Q: What does r2SCAN+rVV10 give for CdErRbBr6 [No. 163]?
A: The conduction-band density-of-states effective mass is 0.90 m_0, the N_C (300 K) is 2.1e+19 cm^-3, the energy separation to the next conduction band is 0.00 eV, the effective mass of a hole (m*_h) is 6.6 m_0, the hole density-of-states effective mass is 9.2 m_0 and the valence-band effective DOS at 300 K is 7e+20 cm^-3.

Task: estimate the r2SCAN meta-GGA result for InAu2Sc3 [No. 123].
Answer: cell volume per atom 20.4 Å³ per atom

Q: What does r2SCAN meta-GGA give for YCu4Ag [F-43m]?
A: The plasma frequency is 3.66 eV, the root mean square (RMS) electron velocity on the Fermi surface is 3.47 ×10⁵ m/s and the ρ·λ is 15.1 ×10⁻¹⁶ Ω m².

Task: estimate the r2SCAN+rVV10 shifted to the HSE06 gap result for LuKTe2 [No. 194].
Answer: refractive index extrapolated to infinite wavelength 2.49, high-frequency relative permittivity 6.20, refractive index at 589 nm 2.74, birefringence Δn at long wavelengths 0.141, birefringence (λ = 589 nm) 0.232 and direct optical absorption onset E_onset at 1 μm⁻¹ 3.03 eV

Task: estimate the r2SCAN+U result for Ni2ZnO4 [No. 141].
Answer: mean Ni spin magnetic moment including the spin polarization it induces 1 Bohr magnetons

Task: estimate the r2SCAN+U+rVV10 result for Fe2SrNaCl8 [No. 12].
Answer: average Bader charge of Na 0.89 e, average Bader charge of Sr 1.65 e, average Bader charge of Fe 1.51 e and average Bader charge of Cl -0.69 e

Q: What does r2SCAN meta-GGA give for TaSb2 [I4/mcm]?
A: The cell volume per atom is 22.1 Å³ per atom.

Task: estimate the r2SCAN meta-GGA result for PdCaAs [No. 194].
Answer: Ca-site V_zz -0.40 ×10²¹ V/m², Ca-site field-gradient asymmetry parameter 0.00, size of the Ca NMR quadrupolar coupling C_Q 0.392 MHz, highest-frequency Ca NQR line 0.084 MHz, As-site V_zz -7.07 ×10²¹ V/m² and As-site field-gradient asymmetry parameter 0.00

Task: estimate the r2SCAN meta-GGA result for SnGaAg5 [No. 15].
Answer: Ga-site V_zz 9.32 ×10²¹ V/m², Ga-site field-gradient asymmetry parameter 0.14, size of the Ga NMR quadrupolar coupling C_Q 38.5 MHz, highest-frequency Ga NQR line 19.3 MHz, Sn-site V_zz 12.1 ×10²¹ V/m² and Sn-site field-gradient asymmetry parameter 0.49

Task: estimate the r2SCAN+rVV10 result for TbNdCs2S4 [No. 164].
Answer: energy separation between the two highest valence bands 0.00 eV

Q: What does r2SCAN meta-GGA give for InHg3Ba4 [No. 139]?
A: The CIELAB lightness L* is 83, the redness (a*) is 1, the CIELAB b* is -2 and the colour coordinate C* (CIELAB) is 2.

Task: estimate the r2SCAN meta-GGA result for ScCuBaSe3 [No. 63].
Answer: B/G ratio 1.72, v_l 4.20 km/s, shear wave velocity 2.41 km/s, Debye-averaged speed of sound 2.67 km/s, Debye temperature 275 K and minimum phonon thermal conductivity 0.60 W/(m·K)

Q: What does r2SCAN meta-GGA give for Al2Ir2NiCoHf2 [No. 115]?
A: The formation energy from the elements is -0.86 eV atom⁻¹.

Q: What does r2SCAN meta-GGA give for Cu3Pd2Y [No. 191]?
A: The Re(ε) at 633 nm is -6.8 and the imaginary permittivity ε″ at 633 nm is 15.

Q: What does r2SCAN+rVV10 shifted to the HSE06 gap give for ThAuCsSe3 [No. 63]?
A: The real part of the refractive index for E ∥ a at 589 nm is 2.84, the n_b(589 nm) is 2.55 and the index of refraction along c at a wavelength of 589 nm is 2.84.

Task: estimate the r2SCAN meta-GGA result for Ce3Si2S8Cl [C2/c].
Answer: occupation n_3p per Cl atom 5.5 and occupied Cl 3p band center relative to the valence band maximum -3.09 eV